First-principles data

A neutral O vacancy in SrPb2O2Cl2 (C2/m) (28-atom cell, from the pure elements) was studied in DFT-LDA (remark: doubtful: it includes the strain energy of another functional's geometry), where its formation energy equals 4.34 eV.
A neutral H interstitial (H_i) in RuPb3O6 (Cmc2_1, #36) (40-site supercell, all Δμ = 0 relative to the elemental phases) was studied in HSE (remark: doubtful: it includes the strain energy of another functional's geometry), where its formation energy equals -0.61 eV.
Within HSE, a neutral vacant P site (VP) in Ag3MnP2O8 (P-1, #2) (42-site supercell, all Δμ = 0 relative to the elemental phases) (remark: doubtful) is found to have a formation energy of 12.93 eV.
Within DFT-LDA, a neutral Zn-on-P antisite (ZnP) (4-fold site) in Ca3Cu2Zn2P4 (P-3m1, #164) (44-site supercell, all Δμ = 0 relative to the elemental phases) (remark: doubtful: it includes the strain energy of another functional's geometry) is found to have a formation energy of 2.48 eV.
A neutral Ag-on-Au antisite (AgAu) (5-fold site) in La2Au3AgAl4 (P-4m2, #115) (30-site supercell, all Δμ = 0 relative to the elemental phases) was studied in HSE (remark: doubtful: it includes the strain energy of another functional's geometry), where its formation energy equals 1.26 eV.
Within r²SCAN+SOC, a neutral Al-on-Ag antisite in Ta2AgAl3 (P63/mmc) (36-atom cell, from the pure elements) (remark: doubtful: it includes the strain energy of another functional's geometry) is found to have a formation energy of -0.17 eV.
A neutral vacant Si site (VSi) in CoAlSi (P2_1/m, #11) (36-site supercell, all Δμ = 0 relative to the elemental phases) was studied in r²SCAN, where its formation energy equals 2.31 eV.
Within r²SCAN+SOC, a neutral vacant Si site (VSi) (next to 6 Cu, 2 Hf and 1 Ti) in Hf2TiCu4Si4 (C2/m, #12) (33-site supercell, all Δμ = 0 relative to the elemental phases) (remark: doubtful: it includes the strain energy of another functional's geometry) is found to have a formation energy of 1.99 eV.
Within GGA-PBEsol, a neutral vacant Hf site (VHf) in HfNiAl (P-62m, #189) (27-site supercell, all Δμ = 0 relative to the elemental phases) is found to have a formation energy of 3.36 eV.
Within AM05, a neutral vacant K site (VK) in K2PdF6 (P-3m1, #164) (27-site supercell, all Δμ = 0 relative to the elemental phases) (remark: doubtful: it includes the strain energy of another functional's geometry) is found to have a formation energy of 6.25 eV.
A neutral vacant N site (VN) in HfN (P6_3/mmc, #194) (36-atom host supercell, Hf-rich regime) was studied in r²SCAN, where its formation energy equals -0.02 eV.
Within r²SCAN, a neutral In-on-Sb antisite (InSb) (next to 2 Ga and 2 In) in InGaAsSb (Cm, #8) (36-site supercell, all Δμ = 0 relative to the elemental phases) is found to have a formation energy of 1.33 eV.